Computed values

r²SCAN predicts that hexagonal Rh6SrSb4 in P-6m2 has a calculated band gap with spin-orbit coupling of 0.00 eV.